amorphous In-Ga-Zn oxide (In:Ga:Zn = 1:2:1), O atom (neighbours Zn at 1.87 Å (which has 4 O), Ga at 1.90 Å (3 O), In at 2.04 Å (5 O); 3.27 Å from the defect) at an O vacancy (charge 0; the missing O was bonded to 2 Ga and 1 Zn; nearest metals Zn at 1.6 Å, Ga at 1.7 Å, Ga at 2.3 Å, Ga at 2.8 Å and Zn at 3.7 Å)
functional: LAK on r2SCAN geometries
remark: such values missed their lab check; a learned potential made the glass
¹⁷O C_Q: 5.70 MHz
η (EFG): 0.41

amorphous Ga-Zn oxide (Ga:Zn = 1:5), O atom (bonded to 4 Zn at 1.96 to 2.03 Å) (the 2nd highest in coupling of 3 such), defect-free, quenched sample 7
functional: HSE06 on r2SCAN geometries
remark: such values missed their lab check; a learned potential made the glass
¹⁷O C_Q: -2.36 MHz

amorphous InGaO_x (In/Ga = 1/1), O atom (bonded to 3 Ga; 3.72 Å from the defect) at an O vacancy with one H 3.7 Å away (charge -1; as H on metal; the missing O was bonded to 1 In and 2 Ga; the metals nearest to the vacant site are In at 1.5 Å, In at 2.0 Å, In at 2.4 Å, In at 3.3 Å and Ga at 3.3 Å)
functional: LAK on r2SCAN geometries
remark: such values missed their lab check; a learned potential made the glass; it may ionize in a larger cell; metals trap two of the electrons, and in HSE06 such forms are almost never as stable as charge +1
¹⁷O C_Q: 5.37 MHz

amorphous indium gallium zinc oxide with an atomic ratio of In:Ga:Zn = 10:1:1, O atom (bonded to 3 In at 2.08 to 2.24 Å), defect-free, quenched sample 5
functional: HSE06 on r2SCAN geometries
remark: such values missed their lab check; a learned potential made the glass
¹⁷O C_Q: 6.32 MHz

amorphous InZnO_x (In/Zn = 1/1), O atom (bonded to 3 In; 3.90 Å from the defect) at interstitial H (charge +1; as a hydroxyl; nearest metals Zn at 2.5 Å, Zn at 2.5 Å, In at 2.7 Å, In at 3.0 Å and In at 3.0 Å)
functional: LAK on r2SCAN geometries
remark: such values missed their lab check; a learned potential made the glass
¹⁷O C_Q: 3.29 MHz

amorphous InZnO_x (In/Zn = 1/2), O atom (bonded to 1 In and 3 Zn; 2.68 Å from the defect) at interstitial H (charge -1; as a hydroxyl; nearest metals Zn at 2.5 Å, Zn at 2.6 Å, Zn at 2.6 Å, In at 2.7 Å and In at 2.7 Å)
functional: LAK on r2SCAN geometries
remark: such values missed their lab check; a learned potential made the glass; it may ionize in a larger cell; metals trap two of the electrons, and in HSE06 such forms are almost never as stable as charge +1; includes a lasting rearrangement of the glass
¹⁷O C_Q: 2.23 MHz

amorphous InZnO_x (In/Zn = 5/1), O atom (bonded to 4 In; 3.42 Å from the defect) at an O vacancy (charge +2; the missing O was bonded to 4 In; nearest metals In at 1.8 Å, In at 2.4 Å, In at 2.9 Å, In at 3.0 Å and Zn at 3.2 Å)
functional: LAK on r2SCAN geometries
remark: such values missed their lab check; a learned potential made the glass
¹⁷O C_Q: 2.85 MHz

amorphous indium gallium zinc oxide with an atomic ratio of In:Ga:Zn = 1:3:6, O atom (bonded to 1 In, 1 Ga and 1 Zn; 2.82 Å from the defect) at an O vacancy holding one H (charge -1; as H on metal; the missing O was bonded to 1 In, 1 Ga and 2 Zn; nearest metals Zn at 1.9 Å, Zn at 2.0 Å, Ga at 2.0 Å, In at 2.2 Å and Zn at 2.8 Å)
functional: HSE06 on r2SCAN geometries
remark: such values missed their lab check; a learned potential made the glass; it may ionize in a larger cell; metals trap two of the electrons, and in HSE06 such forms are almost never as stable as charge +1
¹⁷O C_Q: 3.11 MHz

amorphous InZnO_x (In/Zn = 1/5), O atom (bonded to 4 Zn; 3.36 Å from the defect) at an O vacancy with one H 2.2 Å away (charge -1; as H on metal; the missing O was bonded to 4 Zn; the metals nearest to the vacant site are Zn at 1.6 Å, Zn at 1.6 Å, Zn at 1.9 Å, Zn at 2.3 Å and Zn at 3.4 Å)
functional: r²SCAN
remark: such values missed their lab check; a learned potential made the glass; it may ionize in a larger cell; metals trap two of the electrons, and in HSE06 such forms are almost never as stable as charge +1
¹⁷O C_Q: -1.63 MHz
η (EFG): 0.33

amorphous In-Ga oxide (In:Ga = 1:5), O atom (of a hydroxyl; neighbours Ga at 1.94 Å (which has 5 O), Ga at 2.02 Å (5 O); H at 0.974 Å; 0.97 Å from the defect) at interstitial H (charge +1; as a hydroxyl; nearest metals Ga at 2.4 Å, Ga at 2.5 Å, Ga at 2.9 Å, In at 3.0 Å and Ga at 3.1 Å)
functional: LAK on r2SCAN geometries
remark: such values missed their lab check; a learned potential made the glass; includes a lasting rearrangement of the glass
¹⁷O C_Q: -6.06 MHz
η (EFG): 0.62

amorphous In-Ga-Zn oxide (In:Ga:Zn = 2:3:1), O atom (bonded to 3 In and 1 Ga; 3.03 Å from the defect) at interstitial H (charge +1; as a hydroxyl; nearest metals Ga at 2.5 Å, In at 2.6 Å, In at 2.8 Å, In at 2.8 Å and In at 3.1 Å)
functional: r²SCAN
remark: such values missed their lab check; a learned potential made the glass
¹⁷O C_Q: -2.64 MHz
η (EFG): 0.25

amorphous indium gallium zinc oxide with an atomic ratio of In:Ga:Zn = 2:1:1, O atom (of a hydroxyl; neighbours Ga at 1.91 Å (which has 4 O), Zn at 2.00 Å (4 O), In at 2.47 Å (7 O); H at 0.981 Å; 0.98 Å from the defect) at interstitial H (charge -1; as a hydroxyl; nearest metals Ga at 2.2 Å, Zn at 2.3 Å, In at 2.4 Å, In at 3.0 Å and In at 3.0 Å)
functional: r²SCAN
remark: such values missed their lab check; a learned potential made the glass; it may ionize in a larger cell; metals trap two of the electrons, and in HSE06 such forms are almost never as stable as charge +1
¹⁷O C_Q: -5.46 MHz
η (EFG): 0.31